Within RS-DDH, BeZn₄Se₃Te₂ (Imm2) (uniaxially strained by -1.5% along [010]) is found to have a theoretical minimum direct band gap of 2.324 eV.